DFT results

HSE run on Ga_Si defect near the interface between amorphous SiO2 and the amorphous InGaZnO4 beneath it, 5.7 Å into the amorphous SiO2 from interface 2, at a site bonded to 4 O (remark: one site in one model) finished: net magnetic moment (spin only) in charge state +1 = 0.00 Bohr magnetons, closest-neighbor bond length of the Ga atom, to O, charge state +1 = 1.744 angstrom, Q(Ga) from IAO analysis, charge state +1 = 1.28 e
HSE06-D3(BJ) on r2SCAN+rVV10 geometries run on one Cl atom on defective freestanding ML 1H-WS2 (single S vacancy in the top plane), where it lands from above finished: total spin moment Ms = 1 Bohr magnetons, computed band gap at Γ for a periodic sheet of 80 atoms = 1.10 eV
HSE run on single O vacancy near where noncrystalline Al2O3 meets the (11-20) face of ZnO, 0.5 Å into the ZnO from interface 1, at a site bonded to 1 Al + 3 Zn (remark: one site in one model) finished: net magnetic moment (spin only) in charge state 0 = 0.00 Bohr magnetons, shortest Zn-Zn distance across the vacancy in charge state 0 = 2.77 angstrom
HSE run on C on N's site with added H near the interface of Si3N4 on the polar faces of GaN, 3.9 Å into the GaN from interface 1, the Ga face, (0001), of GaN against Si3N4 (remark: one site in one model) finished: net magnetic moment (spin only) in charge state 0 = 0.00 Bohr magnetons
HSE run on C vacancy near the SiO2/SiC (4H) interface on the polar faces, structure model 3, 6.4 Å into the 4H-SiC from interface 1, the Si face, (0001), of 4H-SiC against SiO2, at a site bonded to 4 Si (remark: one site in one model) finished: net magnetic moment (spin only) in charge state -2 = 0.00 Bohr magnetons, shortest Si-Si distance across the vacancy in charge state -2 = 2.45 angstrom
HSE run on an adatom of K on free-standing monolayer 1T-HfSe2 (remark: a carrier spreads over the cell; such sites, shapes and spins missed their lab check) finished: net spin magnetic moment (q = 0) = 1 Bohr magnetons, nearest-neighbour K–Se distance in charge state 0 = 3.22 angstrom, K atom height h relative to the outer atomic plane of the sheet at charge 0 = 2.36 angstrom, Bader charge on K (q = 0) = 0.89 e
HSE run on N_O defect near the Al2O3-on-Al0.25Ga0.75N(0001) interface, 1.0 Å into the amorphous Al2O3 from interface 1, the Ga face, (0001), of Al0.25Ga0.75N against Al2O3, at a site bonded to 2 Al + 1 Ga (remark: one site in one model) finished: net magnetic moment (spin only) in charge state +1 = 0.00 Bohr magnetons, closest-neighbor bond length of the N atom, to O, charge state +1 = 1.488 angstrom, Q(N) from IAO analysis, charge state +1 = -0.59 e
HSE run on oxygen vacancy close to the interface between amorphous SiO2 and (-201) β-Ga2O3, 6.1 Å into the β-Ga2O3 from interface 1, at a site bonded to 4 Ga (remark: one site in one model) finished: net magnetic moment (spin only) in charge state 0 = 0.00 Bohr magnetons, shortest Ga-Ga distance across the vacancy in charge state 0 = 2.70 angstrom